First-principles data

HfO2 [Pca21], C on O's site next to Si on Hf's site, charge +1, spin 1/2, on the O site with 4 Hf at a mean 2.18 Å, about C1 symmetry, nucleus: O with 3 Hf at 2.07 to 2.13 Å, 2.67 Å from the atom with the most spin
functional: PBEsol on HSE06 geometries
remark: the electron may be partly the host's own
Fermi contact hyperfine coupling a_iso of ¹⁷O: -19.2 MHz
electron–nuclear dipolar coupling constant T for ¹⁷O (A∥ = A_iso + 2T): -5.56 MHz
electric quadrupole interaction constant eQV_zz/h of O-17: 1.44 MHz
Voronoi atomic spin population ρ: 0.039 electrons

zircon (ZrSiO4), Al_Si–N_O complex, charge +3, spin 1/2, about C1 symmetry, nucleus: Zr with 8 O at 2.08 to 2.65 Å, 3.44 Å from the atom with the most spin
functional: r2SCAN on HSE06 geometries
remark: the isotropic part lacks core polarization; in a test radical the isotropic part was over 25% off the all-electron value
b(⁹¹Zr) (axial hf coupling, A∥ = a + 2b): -1.85 MHz

bond cleavage in AlH(CH3)2* yielding AlH(CH3)* and CH3* on the Al-terminated θ-CuAl2(001) facet with a pre-existing I adlayer of 6.8 atoms per nm², lateral cell area: 1.46 nm²
functional: optB88-vdW//rev-vdW-DF2
remark: the same calculation in rev-vdW-DF2 missed its lab check on clean surfaces' barriers; the surface itself rearranges; it binds differently on the clean surface
ΔΔE_TS (covered − clean, each vs. gas phase): 1.15 eV

monoclinic zirconia [P21/c, monoclinic], C_O–Si_Zr complex, charge-state-specific ground-state geometry
functional: DFT-r2SCAN
remark: the supercell may bias an open shell's anisotropy; not checked against measurements
biaxial strain coefficient of the formation energy ((001) plane, tensile strain positive) in charge state +3, Fermi energy at the valence-band maximum: -35 meV/%
dE_f/dε (uniaxial stress ∥ [100], tensile ε > 0, q = +3, E_F = E_VBM): -12 meV/%